1. usovite-type Ba2CaF14Fe2Mn: r2SCAN+U electron density of states mass 24 m_e, effective density of conduction states at 300 K 3e+21 per cm³, distance to the next conduction band of its spin 0.00 eV, distance to the conduction bottom of the other spin 3.31 eV, hole density of states mass 15 m_e, effective density of valence states at 300 K 1.4e+21 per cm³
2. Cd2CsPb2Rb3 (#6): r2SCAN electron density of states mass 0.44 m_e, effective density of conduction states at 300 K 7.4e+18 per cm³, distance to the next conduction band 0.21 eV, hole mass 1.5 m_e, hole density of states mass 2.3 m_e, effective density of valence states at 300 K 8.8e+19 per cm³